{"formula": "(100) lanthanum platinum borocarbide surface", "sg": "I4/mmm", "case": "9.6 Å thick", "xc": "LDA", "electron work function [eV]": 4.5}
{"formula": "(110) Y4RuPt3 surface", "sg": "P4/mmm", "case": "12.1 Å thick", "xc": "HSE06", "electron work function [eV]": 3.4}
{"formula": "(100) Pd4AuIn surface", "sg": "C2/m", "case": "4.2 Å thick", "xc": "MGGAC", "electron work function [eV]": 4.4}
{"formula": "(110) Nb8Pt surface", "sg": "I4/mmm", "case": "13.7 Å thick", "xc": "PBEsol", "electron work function [eV]": 4.6}